Calculated properties

* Zr2Ni12Si7 (P-3), Sb substituting for Si (6-fold site), 1 in 14: DFT (r2SCAN) electronic DOS in a window of about ±0.4 eV centered on the Fermi energy 0.516 states/eV per atom
* Mg4Al7Ge (C2), close pair: DFT (PBEsol) electronic DOS in a window of about ±0.4 eV centered on the Fermi energy 0.428 states/eV per atom
* SrNb6Sn6 (P6/mmm, hexagonal), neutral vacancy on the Sn sublattice (site 2 of 3), simulation box of 26 atoms: optB88-vdW electronic DOS in a window of about ±0.4 eV centered on the Fermi energy 0.726 states/eV per atom
* Ni2GaS3 (Cc, monoclinic): rVV10 electronic DOS in a window of about ±0.4 eV centered on the Fermi energy 0.803 states/eV per atom
* Nb2CP (P63/mmc): DFT (PBEsol) electronic DOS in a window of about ±0.4 eV centered on the Fermi energy 0.330 states/eV per atom
* MgTi2Sn (P4/mmm, tetragonal), Mg-site Au, substituted fraction x = 1/8: DFT (r2SCAN) electronic DOS in a window of about ±0.4 eV centered on the Fermi energy 0.914 states/eV per atom
* perovskite lanthanum titanium trioxide (Pnma, orthorhombic), Ti-site Bi, substituted fraction x = 1/8: DFT (r2SCAN) electronic DOS in a window of about ±0.4 eV centered on the Fermi energy 0.498 states/eV per atom
* RhCu6Ag2 (Imm2, orthorhombic): DFT (r2SCAN) electronic DOS in a window of about ±0.4 eV centered on the Fermi energy 0.428 states/eV per atom, mixing energy relative to RhCu8 and RhAg8 in the I4/mmm structure 76.76 meV atom⁻¹
* La2PdAgGe2 (P-6m2, hexagonal): DFT (r2SCAN) electronic DOS in a window of about ±0.4 eV centered on the Fermi energy 0.609 states/eV per atom
* ZrPtNi4 (F-43m, cubic), neutral vacancy on the Ni sublattice, simulation box of 24 atoms: DFT (LDA) electronic DOS in a window of about ±0.4 eV centered on the Fermi energy 1.224 states/eV per atom, cell spin magnetic moment 0.013 μ_B, maximum spin magnetic moment on a single atom 0.002 μ_B
* ScMnSi (Pnma, orthorhombic): hybrid DFT (HSE06) electronic DOS in a window of about ±0.4 eV centered on the Fermi energy 0.402 states/eV per atom, degree of spin polarisation around EF -56.83 %, maximum spin magnetic moment on a single atom 4.104 μ_B
* IrGe4 (P3121, trigonal): DFT (r2SCAN) electronic DOS in a window of about ±0.4 eV centered on the Fermi energy 0.206 states/eV per atom
* Zr2TiSnS2Se6 (P1): DFT (LDA) electronic DOS in a window of about ±0.4 eV centered on the Fermi energy 0.241 states/eV per atom
* rhodium, neutral interstitial H atom, simulation box of 27 atoms: DFT (LDA) electronic DOS in a window of about ±0.4 eV centered on the Fermi energy 1.384 states/eV per atom
* BaAu4Bi (F-43m, cubic), Ba-site Sr, Sr doping level: 25%: r²SCAN+D3(BJ)-ATM electronic DOS in a window of about ±0.4 eV centered on the Fermi energy 0.302 states/eV per atom
* Nb3Mo2CrC4N2 (C2/m): hybrid DFT (HSE06) (remark: not the ground state; doubtful) electronic DOS in a window of about ±0.4 eV centered on the Fermi energy 0.341 states/eV per atom, mixing energy relative to Nb3Mo2CrN6 and Nb3Mo2CrC6 in the C2/m structure 30.16 meV atom⁻¹
* Mg8YAg4 (C2/m, monoclinic): OFR2 electronic DOS in a window of about ±0.4 eV centered on the Fermi energy 0.497 states/eV per atom
* TaNbAsP (P1, triclinic): DFT (PBEsol) electronic DOS in a window of about ±0.4 eV centered on the Fermi energy 0.220 states/eV per atom
* BaAg2Al (P63/mmc, hexagonal), Ag-site In, substituted fraction x = 1/16: DFT (r2SCAN) electronic DOS in a window of about ±0.4 eV centered on the Fermi energy 0.520 states/eV per atom
* niobium monosulfide (P3m1, trigonal), Nb-site Gd, substituted fraction x = 1/18: HSE12 electronic DOS in a window of about ±0.4 eV centered on the Fermi energy 0.454 states/eV per atom, degree of spin polarisation around EF -0.72 %, cell spin magnetic moment 6.997 μ_B, maximum spin magnetic moment on a single atom 7.046 μ_B
* SrIn4Ga3 (P4/mmm, tetragonal), neutral vacancy on the Sr sublattice, simulation box of 32 atoms: DFT (r2SCAN) electronic DOS in a window of about ±0.4 eV centered on the Fermi energy 0.311 states/eV per atom
* Sc5Fe2Cu (Fmmm, orthorhombic): DFT (r2SCAN) electronic DOS in a window of about ±0.4 eV centered on the Fermi energy 1.069 states/eV per atom
* Ti2NbIn (P4/mmm, tetragonal), neutral vacancy on the Ti sublattice, simulation box of 32 atoms: r²SCAN+D3(BJ)-ATM+SOC electronic DOS in a window of about ±0.4 eV centered on the Fermi energy 1.026 states/eV per atom
* In6N2AsPSb2 (Cm, monoclinic): DFT (PBEsol) electronic DOS in a window of about ±0.4 eV centered on the Fermi energy 0.191 states/eV per atom, maximum phonon frequency at Γ (simulation cell) 482.5 cm⁻¹, mixing energy relative to In3NAsSb and In3NPSb in the P3m1 structure 0.194 meV atom⁻¹
* YRh2NiB (P2/m, monoclinic), Ni-site Ag, substituted fraction x = 1/6: HISS electronic DOS in a window of about ±0.4 eV centered on the Fermi energy 0.209 states/eV per atom
* HfPdGe (P31m), Ga substituting for Ge (next to 6 Hf and 3 Pd), 1 in 9: DFT (PBEsol) electronic DOS in a window of about ±0.4 eV centered on the Fermi energy 0.469 states/eV per atom
* Mg4Au2In (R-3m, rhombohedral), neutral Mg self-interstitial, simulation box of 28 atoms: DFT (LDA) electronic DOS in a window of about ±0.4 eV centered on the Fermi energy 0.317 states/eV per atom
* WMo5Ir4Pt2 (Pmm2, orthorhombic), neutral antisite Pt on the Mo sublattice (site 3 of 5), simulation box of 48 atoms: MS-B86bl electronic DOS in a window of about ±0.4 eV centered on the Fermi energy 0.594 states/eV per atom
* NbMoO4 (I-4m2, tetragonal), neutral antisite Mo on the Nb sublattice, simulation box of 30 atoms: DFT (r2SCAN) electronic DOS in a window of about ±0.4 eV centered on the Fermi energy 0.295 states/eV per atom
* Sc9ZrAl2 (P4/mmm), neutral Zr-on-Sc antisite (site 3 of 4), 24-atom cell: DFT (LDA) electronic DOS in a window of about ±0.4 eV centered on the Fermi energy 1.308 states/eV per atom
* MoGeSi (P4/nmm), neutral Si vacancy, 24-atom cell: DFT (PBEsol) electronic DOS in a window of about ±0.4 eV centered on the Fermi energy 0.356 states/eV per atom
* Ir5Rh (Amm2), Ag substituting for Rh, 1 in 6: MS-PBEl electronic DOS in a window of about ±0.4 eV centered on the Fermi energy 1.216 states/eV per atom